Computed values

DFT-HSE06 predicts that technetium at the hafnium position in monoclinic hafnium dioxide (charge -1, spin 1, about C1 symmetry, nucleus: Tc with 6 O at 2.00 to 2.23 Å, part of the defect and with the most spin) (remark: transition-metal guests' couplings missed their lab check; the orbital term is left out, and may be large) has a ⁹⁹Tc Fermi-contact hyperfine constant of -353 MHz and a technetium-99 anisotropic hyperfine coupling b (A∥ = a + 2b) of 77.1 MHz.

rev-vdW-DF2//r2SCAN+rVV10 predicts that the etch step (*N)Si(OH)3 + H2O(g) + NH3(g) → *NH + NH3(g) + Si(OH)4(g) (H2O breaking the last Si-N back bond, with NH3 as the proton's relay; once the site has reacted with 2 H2O) on β-Si3N4(0001) with 6.0 NH2 and 6.0 NH per nm² (1.50 nm² cell) (remark: not checked against measurements) has a reaction energy at infinite separation of both reactants and products of -0.10 eV.

DFT-r2SCAN gives a Ga atom (with a share of the trapped electrons; neighbours O at 1.87, 1.93 and 1.97 Å; nearest metal Ga at 2.58 Å; 2.96 Å from the defect) at interstitial H (charge -1; as a hydroxyl; nearest metals Zn at 2.6 Å, Ga at 2.6 Å, Zn at 2.7 Å, Zn at 2.8 Å and Ga at 2.9 Å) in gallium zinc oxide (amorphous, 1 Ga per 1 Zn) (remark: not checked against measurements; a learned potential made the glass; metals trap two of the electrons; without the cell's charged background, about 0.2 eV higher per unit of positive charge; with the core hole its sign may differ) a Ga 1s BE shift (initial state only) vs. mean Ga BE of the defect-free film of 0.11 eV and an initial-state chemical shift of the Ga 1s XPS binding energy from the same atom's defect-free value of 0.09 eV.

rev-vdW-DF2 gives Al(CH3O)I2 adsorbed on Al-terminated D023-ZrAl3(110) (remark: this method missed its lab check on binding energies) a harmonic Gibbs free energy of adsorption at 10 Pa and 200 °C of -1.60 eV, a harmonic Gibbs free energy of adsorption at 10 Pa and 300 °C of -1.31 eV and a harmonic Gibbs free energy of adsorption at 10 Pa and 400 °C of -1.02 eV.

r2SCAN-D4/SMD//B3LYP-D4 predicts that the aqueous oxidation of the SiHF-Si back bond at an edge site of an H-capped Si10 cluster modelling silicon (100), by H2O2 with F⁻ (3 further explicit waters, etchant at 1 mol/L, its parts already together, multistep oxidation) (remark: this method missed its lab check; B3LYP-D4 and ωB97M-V disagree, so the saddle may be misplaced) has a free energy of activation ΔG_act (25 °C, max. rise from reactants or any prior minimum, even off-path) of 36.9 kJ mol⁻¹ and a log10 of the per-bond transition state theory rate in s⁻¹ at 25 °C with 1 M preformed etchant complex of 6.3.

rev-vdW-DF2 gives CH adsorbed on the Si-terminated TaSi2(10-12) surface precovered with 7.9 Si atoms/nm² (1.53 nm² cell) (remark: this method missed its lab check on clean surfaces) a formation energy ΔEf with respect to gaseous CH4 and H2 of 1.01 eV and a weakening of adsorption relative to the clean surface (positive if weaker) of 0.29 eV.

DFT-r2SCAN predicts that an O atom (bonded to 2 Ga and 1 Zn; 3.01 Å from the defect) (the lower in coupling of 2 such) at an O vacancy holding one H (charge +1; as H on metal; the missing O was bonded to 2 Ga and 1 Zn; nearest metals Ga at 1.7 Å, Zn at 3.0 Å, Ga at 3.0 Å, Ga at 3.2 Å and Ga at 3.5 Å) in amorphous Ga-Zn oxide (Ga:Zn = 2:1) (remark: such values missed their lab check; a learned potential made the glass; includes a lasting rearrangement of the glass) has a ¹⁷O quadrupolar coupling constant C_Q of 5.09 MHz and an EFG asymmetry parameter η of 0.40.

HSE06 ΔSCF gives a Si atom (bonded to 3 O at 1.63 to 1.65 Å and 1 Si at 2.47 Å; 1.4 Å from the defect's centre; 5.9 Å into the amorphous SiO2 from the other interface) at an O vacancy (charge 0; 5.6 Å into the amorphous SiO2 from the interface) in a stack of film of SiO2 on (001) Si0.5Ge0.5 fully strained to Si (remark: atoms' shifts narrowly missed their lab check; one small model of the interface; the alloy is an ordered stand-in; the frozen core made Si's shifts 12% too large in test molecules) a XPS binding-energy shift of Si 2p from the same atom's defect-free value of -0.58 eV.

DFT-HSE06 predicts that In on Hf's site near the interface of amorphous HfO2 on amorphous In2O3 (2.2 Å into the amorphous HfO2 from interface 1, at a site bonded to 6 O) (remark: one site in one model) has a net magnetic moment (spin only) in charge state 0 of 1 μB, a length of the shortest bond formed by the In atom, with O, charge state 0 of 2.097 Å, an IAO charge on the indium atom (q = 0) of 1.18 e and a Hirshfeld spin on the main spin-bearing atom, O, q = 0 of 0.58 μB.

rev-vdW-DF2 gives the reaction Mo(CH2CHCH2)Cp(CO)2* + O* → Mo(CH2CHCH2)Cp(CO)* + CO2* on Mo(111) (remark: this method missed its lab check; the barrier may be far too high, as the path may not begin at the reactant's lowest pose; only an estimate, as no saddle converged) an activation barrier with respect to the separately adsorbed reactants of 1.95 eV.

r2SCAN with HSE06 band edges predicts that silver at the silicon position in alpha-quartz silicon(IV) oxide (P3_221, No. 154) (remark: a further charge may be stable; the carriers may be the host's own; a charge may not be stable) has a maximum stable charge state, q_max of 3 e.

HSE06 on r2SCAN geometries gives S on Sb's site at the Sb core of the 30° Shockley partial in GaSb (F-43m) (Burgers vector 1/6⟨112⟩, line along ⟨110⟩, glide plane (111), core structure: glide set, with its core atoms paired along the line, one defect per 17.3 Å of line) (remark: the same calculation in r2SCAN missed its lab check in Si; includes the potential of a charged line, which depends on the cell; an electronic state is unsure) a dislocation binding energy with the Fermi level at the middle of the band gap, positive if attractive, defect charge +1 in the bulk and -1 at the dislocation core of 0.76 eV.

LC-ωPBE-D3(BJ)/SMD//B3LYP-D4 predicts that W-O bond cleavage in WO2(OH)-OWO2OH by (COOH)2(aq), with WO2(OH)-OWO2OH as a model cluster for WO3 (3 further explicit waters, etchant at 1 mol/L, a path on which the metal first binds the new group) (remark: this method missed its lab check; includes the metal's uptake of water; the metal may hold too few waters; forms with a further bridge, which can be much lower, were left out) has a Gibbs free energy of association of the separated reactants into the reactant complex at 25 °C of -31.2 kJ mol⁻¹, a relative Gibbs energy of TS1 (W-O formation, 25 °C, separated reactants taken as zero) of -19.2 kJ mol⁻¹, a ΔG of the first intermediate (bond unbroken, new non-aqua ligand on the metal) vs. separated reactants at 25 °C of -39.6 kJ mol⁻¹, a free energy of intermediate 2, with the bond unbroken and a new non-aqua ligand on the metal centre, relative to the isolated reactants at 25 °C of -66.3 kJ mol⁻¹, a G_rel of the 3rd TS (W-O bond-breaking step, T = 25 °C, zero at isolated reactants) of -26.5 kJ mol⁻¹ and a ΔG of the product complex vs. separated reactants (25 °C) of -45.0 kJ mol⁻¹.

PBE0-D3(BJ)//ωB97X-D3(BJ) gives Ga(C2H5)2(OH) + H2O → Ga(C2H5)(OH)2 + C2H6 (gas-phase protonolysis) (remark: the same calculation in ωB97M-V missed its lab check on activation energies) a ΔH‡(298 K) relative to separated reactants on the singlet surface of 43.3 kJ mol⁻¹.

optB88-vdW//rev-vdW-DF2 predicts that HCOOH* → CHOH* + O* on Ru(10-15) precovered with 5.9 C2H5/nm² (1.35 nm² cell) (remark: the same calculation in rev-vdW-DF2 missed its lab check on clean surfaces' barriers; the layer rearranges into a higher form than its reference, and a lower one may exist; the layer has a lower arrangement that the search missed; the search may have missed a lower arrangement of the layer) has an activation energy (Ea) relative to the adsorbed reactant state of 1.04 eV.

rev-vdW-DF2 predicts that an ordered monolayer of C6H6O (R-OH → RO* + H*, R = phenyl, H* on a surface anion) on clean (001) surface of monoclinic WO3 (3.69 molecules per nm², 2 per cell) (remark: this kind of calculation missed its lab check; protons moved, so the layer isn't quite the equation's product) has a z_max(molecules) − z_max(uncoated surface), excluding H atoms of 3.2 Å.

r2SCAN+rVV10 gives antipolar orthorhombic (Pbca) ZrO2 (clamped to the polar phase's (011) plane at -3% biaxial strain, in its own lowest orientation) an average effective coordination number of Zr of 6.8, an average bond length of Zr of 2.129 Å, an average effective coordination number of O of 3.4 and an average bond length of O of 2.127 Å.

TASK on r2SCAN+rVV10 geometries gives 2H-MoTe2 (P63/mmc) with a substitutional Ta_Mo density of 2.6×10²⁰ cm⁻³ (2% of the Mo sublattice) (bulk layered crystal, periodic array of neutral dopants, at the undoped r2SCAN+rVV10 lattice, no spin-orbit coupling) (remark: not checked against measurements) a ratio of free-hole concentration to dopant concentration of 1.

DFT-r2SCAN predicts that a Ga atom (bonded to 5 O; 3.64 Å from the defect) at an O vacancy (charge +2; the missing O was bonded to 1 In and 2 Ga; nearest metals Ga at 2.4 Å, In at 2.5 Å, Ga at 2.5 Å, In at 3.1 Å and Ga at 3.6 Å) in indium gallium oxide (amorphous, 1 In per 2 Ga) (remark: such values missed their lab check; a learned potential made the glass; includes a lasting rearrangement of the glass) has a ⁷¹Ga quadrupolar coupling constant C_Q of 15.5 MHz and an EFG asymmetry parameter η of 0.26.

DFT-HSE06 predicts that Se on N's site in InAl7N8 (Cm) (an ordered alloy, on the 2a site with 4 Al neighbours at a mean 1.94 Å) (remark: a further charge may be stable; this method missed its lab check) has a maximum stable charge state, q_max of 1 e and a lowest stable defect charge state of 0.00 e.

transition-state theory on r2SCAN+rVV10 gives one Ar atom in Zr2Al2O7 in the amorphous state (at one cell's bottleneck, in a ring of 6 Zr and 6 O atoms, centred 1.05 Å from the nearest atom of the undisturbed glass, closest contact Ar to O 2.49 Å) (remark: not checked against measurements; a learned potential made the glass; bonds of the glass change; one of the path's saddles is unconfirmed, so the barrier may be too low; a lower path may be missing; uncertain by an order of magnitude or more; a real film may be far more permeable) a log₁₀[P/(mol m⁻¹ s⁻¹ Pa⁻¹)] (that cell, dilute gas, 25 °C) of -132.1, a log₁₀[P/(mol m⁻¹ s⁻¹ Pa⁻¹)] (that cell, dilute gas, 200 °C) of -88.6 and a log₁₀[P/(mol m⁻¹ s⁻¹ Pa⁻¹)] (that cell, dilute gas, 400 °C) of -66.6.

DFT-r2SCAN gives an unsupported (11-20) film with a thickness of 1 nm, made of Al3Ni2 (P-3m1, No. 164) (5 atomic layers, 300 K, current along [1-100]) (remark: not checked against measurements) a conductance per unit width in the ballistic limit (Fermi energy shifted by -0.2 eV) of 8.25 G₀/nm, a conductance per unit width in the ballistic limit (Fermi energy shifted by -0.1 eV) of 8.07 G₀/nm, a conductance per unit width in the ballistic limit (Fermi energy shifted by +0.1 eV) of 6.54 G₀/nm and a conductance per unit width in the ballistic limit (Fermi energy shifted by +0.2 eV) of 6.93 G₀/nm.

DFT-r2SCAN predicts that an O atom (bonded to 3 In and 1 Ga; 3.09 Å from the defect) at interstitial H (charge -1; as a hydroxyl; nearest metals Ga at 2.5 Å, In at 2.5 Å, In at 2.7 Å, In at 2.7 Å and In at 2.8 Å) in indium gallium oxide (amorphous, 1 In per 1 Ga) (remark: such values missed their lab check; a learned potential made the glass; it may ionize in a larger cell; metals trap two of the electrons, and in HSE06 such forms are almost never as stable as charge +1; includes a lasting rearrangement of the glass) has a ¹⁷O quadrupolar coupling constant C_Q of 3.45 MHz and an EFG asymmetry parameter η of 0.39.

DFT-r2SCAN gives an O atom (bonded to 2 In and 1 Ga; 3.76 Å from the defect) at an O vacancy holding two H (charge 0; as two H on metals; the missing O was bonded to 3 In and 1 Zn; nearest metals In at 2.2 Å, Zn at 2.2 Å, In at 2.3 Å, In at 2.5 Å and Ga at 3.2 Å) in a-InGaZnO (In:Ga:Zn = 4:1:1) (remark: not checked against measurements; a learned potential made the glass; with the core hole its sign may differ) an O 1s BE shift (initial state only) vs. mean O BE of the defect-free film of -0.24 eV and an initial-state chemical shift of the O 1s XPS binding energy from the same atom's defect-free value of 0.07 eV.

LAK on r2SCAN geometries gives an O atom (bonded to 3 In and 1 Zn; 3.04 Å from the defect) at an O vacancy holding two H (charge 0; as two H on metals; the missing O was bonded to 3 In and 1 Ga; nearest metals Ga at 1.8 Å, In at 2.3 Å, In at 2.4 Å, In at 2.5 Å and In at 3.6 Å) in amorphous In-Ga-Zn oxide (In:Ga:Zn = 10:1:1) (remark: such values missed their lab check; a learned potential made the glass; includes a lasting rearrangement of the glass) a ¹⁷O quadrupolar coupling constant C_Q of 3.18 MHz.

DFT-r2SCAN predicts that N migration by the interstitial mechanism in Mo3Si (Pm-3n) (at the highest saddle for diffusion in three dimensions, N next to 1 Si and 3 Mo) has a lower vibrational energy ħω of N perpendicular to the migration path (host atoms fixed) of 58 meV and a higher N vibrational frequency ħω normal to the jump path in a rigid host lattice of 100 meV.

HSE06+rVV10 on r2SCAN+rVV10 geometries predicts that single Cd atom on free-standing ML 1T-PtSe2 with a top-bottom Se vacancy pair at the shortest possible separation (remark: not checked against measurements; leaving the opening costs more) has an out-of-plane migration barrier through the layer from the landing site of 0.99 eV.

HSE06 on r2SCAN+rVV10 geometries gives wz-ZnO with a cation-site Ca concentration of 8.33% ((0001) film at +1% biaxial strain, one quasi-random Zn44Ca4O48 cell, uniform polarization reversal through the layered hexagonal structure) (remark: not checked against measurements) an activation barrier for ferroelectric switching of 206.4 meV per formula unit.

r2SCAN+rVV10 predicts that CoCp(CO)2 adsorbed on Si(111), with one Cl on each top Si atom (coverage 0.87 per nm², intact) has a closest nonbonded contact between adsorbate H and surface Cl of 2.95 Å, a largest change in C–C bond distance upon adsorption of -0.037 Å and a largest adsorption-induced change in Co-C bond length of 0.037 Å.

HSE06 on r2SCAN+rVV10 geometries predicts that planar-constrained hexagonal h-GaN with 16.7% of the cations replaced by Ca and 16.7% by Si (clamped to the wurtzite phase's (0001) plane at +2% biaxial strain, one quasi-random Ga32Ca8Si8N48 cell) (remark: not checked against measurements) has a total energy relative to the wurtzite-structure film of 438.8 meV per formula unit.

ωB97X-D3(BJ) predicts that the saddle point for the gas-phase SiHCl3 + CH3CH2OH → SiHCl2OCH2CH3 + HCl protonolysis reaction (singlet path) has a magnitude of the imaginary wavenumber of 246 cm⁻¹ and a sum of Hirshfeld charges on the atoms of the first reactant of -0.25 e.

PBE0-D3(BJ)/SMD//B3LYP-D4 predicts that Sc–N bond cleavage in Sc(OH)2(H2O)-NHSc(OH)2(H2O) (a cluster model of ScN) by H3PO4 in aqueous solution (3 further explicit waters, etchant at 1 mol/L, a path on which the metal first binds the new group) (remark: this method missed its lab check; includes the metal's uptake of water; the metal may hold too few waters; forms with a further bridge, which can be much lower, were left out) has a Gibbs free energy of the intermediate (bond intact, new non-water ligand on the metal) relative to the separated reactants at 25 °C of -146.0 kJ mol⁻¹ and a Gibbs energy of the Sc–N cleavage/H-transfer transition state TS2 at 25 °C relative to the reactants at infinite separation of -82.7 kJ mol⁻¹.